First-principles data

monoclinic platinum palladium nickel germanide PtPdNi<sub>2</sub>Ge<sub>4</sub> (Pm, No. 6), -1% uniaxial strain along [001] by DFT-PBE -> longest distance from Ni to its first shell of neighbours 2.949 Å, mean transverse strain 0.334 %
trigonal europium tin nitride EuSnN<sub>2</sub> (P3m1, No. 156), +1.6% biaxial strain in the (0001) plane, other dimensions held by DFT-PBE -> mean distance to the nearest neighbour 2.190 Å, shortest distance from N to its first shell of neighbours 2.065 Å, longest distance from N to its first shell of neighbours 2.543 Å